First-principles data

| crystal | space group | system | functional | result |
|---|---|---|---|---|
| Ag3 Au2 Mn1(1 0 1) | C2/m | - | DFT-r2SCAN | work function 4.4 eV |
| C3 Re4 Tc1 | P6₃/mmc | - | DFT-r2SCAN | bulk modulus 411 GPa |
| Ba4 Ni1 O5 | Immm | - | DFT-r2SCAN | volume 18 Å³ per atom |
| In1 O10 Tl3 Zr2 | P2₁/m | - | DFT-r2SCAN | volume 14 Å³ per atom |
| Bi4 K5 S8 Se2 Tl1 | R3̄m | - | r²SCAN+rVV10 | bulk modulus 43 GPa |
| Pd1 V3(0 0 1) | P4/nmm | sites: 1 | RPA, on RPBE's structures | adsorption energy of H in the RPA -0.04 eV |
| Ba24 Cs1 O24 | Cmmm | - | r²SCAN+rVV10 | share of the equilibrium shape on its main form of face 76 %; flatness of the equilibrium shape 6.33; elongation of the equilibrium shape 1.02; formation energy of a 5 nm particle -2.618 eV per atom |
| Au2 F6 In2 Se1 | Fd3̄m | - | Pollmann-Büttner model on r²SCAN, with the ions' screening | binding energy of the direct exciton with the ions' screening 0.1108 eV; radius of the direct exciton with the ions' screening 7.8 Å |
| Ag1 O4 Rb2 Sb1(1 0 0) | P4/mmm | - | DFT-r2SCAN | surface energy 0.5 J/m² |
| WBSe3 | P-3m1 | - | rev-vdW-DF2 | formation energy -0.4 eV per atom |
| La3 O12 Sc5(1 2 1) | Pm | - | DFT-r2SCAN | surface energy 1.3 J/m² |
| Cu2 Ge1 Hg1 S3 Te1 | Cm | - | DFT-r2SCAN | bulk modulus 67 GPa |